DFT results

RPBE on r2SCAN geometries gives Cu impurity in TiB2 (P6/mmm) (rich limits set by the pure elements or spontaneous vacancies, ignoring other compounds) (remark: not checked against measurements; may not be converged with the cell's size; this route is in doubt) an equilibrium activation energy of diffusion as an interstitial, from its most stable site (Ti-rich) of 6.89 eV and an equilibrium activation energy of diffusion as an interstitial, from its most stable site (B-rich) of 7.16 eV.

PBEsol on r2SCAN geometries gives Li impurity in WSi2 (I4/mmm) (rich limits set by the pure elements or spontaneous vacancies, ignoring other compounds) (remark: not checked against measurements; may not be converged with the cell's size; this route is in doubt) an equilibrium activation energy of diffusion as an interstitial, from its most stable site (W-rich) of 5.52 eV and an equilibrium activation energy of diffusion as an interstitial, from its most stable site (Si-rich) of 4.95 eV.

optB86b-vdW on r2SCAN geometries predicts that Mn impurity in TiC (Fm-3m) (rich limits set by the pure elements or spontaneous vacancies, ignoring other compounds) (remark: not checked against measurements) has an equilibrium activation energy of diffusion as an interstitial, from its most stable site (Ti-rich) of 5.08 eV and an equilibrium activation energy of diffusion as an interstitial, from its most stable site (C-rich) of 5.94 eV.

RPBE on r2SCAN geometries predicts that Ag impurity in ZrN (Fm-3m) (rich limits set by the pure elements or spontaneous vacancies, ignoring other compounds) (remark: not checked against measurements) has an equilibrium activation energy of diffusion as an interstitial, from its most stable site (Zr-rich) of 6.99 eV and an equilibrium activation energy of diffusion as an interstitial, from its most stable site (N-rich) of 8.96 eV.

r²SCAN predicts that dissolved Mn in Ti2N (P42/mnm) (rich limits set by the pure elements or spontaneous vacancies, ignoring other compounds) (remark: not checked against measurements) has an equilibrium activation energy of diffusion as an interstitial, from its most stable site (Ti-rich) of 2.74 eV and an equilibrium activation energy of diffusion as an interstitial, from its most stable site (N-rich) of 4.95 eV.

PBEsol on r2SCAN geometries gives Co impurity in TaC (Fm-3m) (rich limits set by the pure elements or spontaneous vacancies, ignoring other compounds) (remark: not checked against measurements) an equilibrium activation energy of diffusion as an interstitial, from its most stable site (Ta-rich) of 4.68 eV and an equilibrium activation energy of diffusion as an interstitial, from its most stable site (C-rich) of 4.74 eV.

r²SCAN gives Ni impurity in TiSi2 (Fddd) (rich limits set by the pure elements or spontaneous vacancies, ignoring other compounds) (remark: not checked against measurements) an equilibrium activation energy of diffusion as an interstitial, from its most stable site (Ti-rich) of 1.92 eV and an equilibrium activation energy of diffusion as an interstitial, from its most stable site (Si-rich) of 1.88 eV.

RPBE on r2SCAN geometries predicts that Sn impurity in NiSi (Pnma) (rich limits set by the pure elements or spontaneous vacancies, ignoring other compounds) (remark: not checked against measurements) has an equilibrium activation energy of diffusion as an interstitial, from its most stable site (Ni-rich) of 5.30 eV and an equilibrium activation energy of diffusion as an interstitial, from its most stable site (Si-rich) of 4.38 eV.

PBEsol on r2SCAN geometries gives Si impurity in W2C (P-31m) (rich limits set by the pure elements or spontaneous vacancies, ignoring other compounds) (remark: not checked against measurements) an equilibrium activation energy of diffusion as an interstitial, from its most stable site (W-rich) of 3.43 eV and an equilibrium activation energy of diffusion as an interstitial, from its most stable site (C-rich) of 3.54 eV.

RPBE on r2SCAN geometries predicts that Ru impurity in TaSi2 (P6222) (rich limits set by the pure elements or spontaneous vacancies, ignoring other compounds) (remark: not checked against measurements) has an equilibrium activation energy of diffusion as an interstitial, from its most stable site (Ta-rich) of 3.93 eV and an equilibrium activation energy of diffusion as an interstitial, from its most stable site (Si-rich) of 5.22 eV.

RPBE on r2SCAN geometries gives Al impurity in TaN (P-6m2) (rich limits set by the pure elements or spontaneous vacancies, ignoring other compounds) (remark: not checked against measurements) an equilibrium activation energy of diffusion as an interstitial, from its most stable site (Ta-rich) of 9.26 eV and an equilibrium activation energy of diffusion as an interstitial, from its most stable site (N-rich) of 11.15 eV.

optB86b-vdW on r2SCAN geometries predicts that Co impurity in TiN (Fm-3m) (rich limits set by the pure elements or spontaneous vacancies, ignoring other compounds) (remark: not checked against measurements) has an equilibrium activation energy of diffusion as an interstitial, from its most stable site (Ti-rich) of 4.17 eV and an equilibrium activation energy of diffusion as an interstitial, from its most stable site (N-rich) of 6.12 eV.